crystal & symmetry & system & method & result \\
\hline
NiVZr2Ge2 & P-4m2, No. 115 & - & DFT (LDA) & elastic constant C13 105.3 GPa; elastic constant C33 293.5 GPa; elastic constant C44 67.67 GPa; largest spin moment on one atom 0.311 μB; Poisson's ratio (Hill average) 0.300; longitudinal speed of sound in a polycrystal 5.895 km/s \\
Fe2SnSi & P4/mmm & on the lattice of Fe2GaSi & DFT (PBEsol) & elastic constant C13 296.9 GPa; elastic constant C33 525.5 GPa; elastic constant C44 154.0 GPa; Poisson's ratio (Hill average) 0.327; longitudinal speed of sound in a polycrystal 7.502 km/s; transverse speed of sound in a polycrystal 3.801 km/s \\
Al3AgEu & I4mm, No. 107 & - & DFT (PBEsol) & elastic constant C13 59.30 GPa; elastic constant C33 108.7 GPa; elastic constant C44 44.33 GPa; largest spin moment on one atom 6.684 μB; Poisson's ratio (Hill average) 0.278; longitudinal speed of sound in a polycrystal 4.693 km/s \\
V2CrMo & P4/mmm & on the lattice of V2CrMn & DFT (r2SCAN) & elastic constant C13 243.5 GPa; elastic constant C33 574.7 GPa; elastic constant C44 66.86 GPa; largest spin moment on one atom 0.000 μB; Poisson's ratio (Hill average) 0.375; longitudinal speed of sound in a polycrystal 7.432 km/s \\
CuNi6Fe & P4/mmm, No. 123 & - & DFT (LDA) & elastic constant C13 201.2 GPa; elastic constant C33 328.5 GPa; elastic constant C44 152.0 GPa; largest spin moment on one atom 2.619 μB; magnetocrystalline anisotropy (positive for an easy axis) -0.005 meV/atom; magnetocrystalline anisotropy per volume (positive for an easy axis) -0.076 MJ/m³ \\
AcLi3As2 & P-3m1, No. 164 & - & DFT (PBEsol) & elastic constant C13 22.93 GPa; elastic constant C33 116.1 GPa; elastic constant C44 40.09 GPa; Poisson's ratio (Hill average) 0.199; longitudinal speed of sound in a polycrystal 4.309 km/s; transverse speed of sound in a polycrystal 2.643 km/s \\
BeZn6Se7 & R3m & - & DFT (PBEsol) & elastic constant C13 39.43 GPa; elastic constant C33 126.0 GPa; elastic constant C44 26.87 GPa; Poisson's ratio (Hill average) 0.302; longitudinal speed of sound in a polycrystal 4.525 km/s; transverse speed of sound in a polycrystal 2.411 km/s \\
NiCoRu & P3m1, No. 156 & - & DFT (r2SCAN) & elastic constant C13 144.6 GPa; elastic constant C33 414.5 GPa; elastic constant C44 98.33 GPa; largest spin moment on one atom 2.048 μB; Poisson's ratio (Hill average) 0.297; longitudinal speed of sound in a polycrystal 6.231 km/s \\
Al2CuRu & P4/mmm, No. 123 & - & WC & elastic constant C13 123.5 GPa; elastic constant C33 247.2 GPa; elastic constant C44 111.8 GPa; Poisson's ratio (Hill average) 0.271; longitudinal speed of sound in a polycrystal 6.494 km/s; transverse speed of sound in a polycrystal 3.638 km/s \\
HfLa2SrO6 & R-3, No. 148 & - & DFT (r2SCAN) & elastic constant C13 41.51 GPa; elastic constant C33 149.6 GPa; elastic constant C44 44.82 GPa; Poisson's ratio (Hill average) 0.277; longitudinal speed of sound in a polycrystal 5.074 km/s; transverse speed of sound in a polycrystal 2.820 km/s \\
LiSr2O2I & R-3m, No. 166 & - & DFT (PBEsol) & elastic constant C13 27.28 GPa; elastic constant C33 84.38 GPa; elastic constant C44 12.66 GPa; Poisson's ratio (Hill average) 0.329; longitudinal speed of sound in a polycrystal 4.248 km/s; transverse speed of sound in a polycrystal 2.147 km/s \\
ScPtCu2 & P4/mmm & - & DFT (r2SCAN) & elastic constant C13 119.0 GPa; elastic constant C33 173.6 GPa; elastic constant C44 40.17 GPa; Poisson's ratio (Hill average) 0.377; longitudinal speed of sound in a polycrystal 4.370 km/s; transverse speed of sound in a polycrystal 1.943 km/s \\